HSE06 hybrid DFT run on diamond (C), tungsten at a substitutional site (W_C), charge 0, spin 1, about Td symmetry, nucleus: C with 4 C at 1.54 Å, 3.57 Å from the atom with the most spin, mean of 6 alike finished: principal ¹³C hyperfine value (smallest in size) = -0.42 MHz, principal ¹³C hyperfine value (middle in size) = -0.43 MHz, principal ¹³C hyperfine value (largest in size) = 0.88 MHz, core-polarization part of the isotropic ¹³C hyperfine coupling = -0.01 MHz
HSE06 hybrid DFT run on 4H-SiC, magnesium-scandium pair (Mg_Si–Sc_Si), 4H polytype, charge -1, spin 1, on the hexagonal site of Si and the quasi-cubic site of Si, about C1 symmetry, nucleus: C with 2 Si at 1.80 to 1.81 Å, 1 Mg at 2.09 Å and 1 Sc at 2.10 Å, with the most spin (remark: the ground state is unsure) finished: principal ¹³C hyperfine value (smallest in size) = -3.51 MHz, principal ¹³C hyperfine value (middle in size) = -4.10 MHz, principal ¹³C hyperfine value (largest in size) = 78.7 MHz, core-polarization part of the isotropic ¹³C hyperfine coupling = -32.1 MHz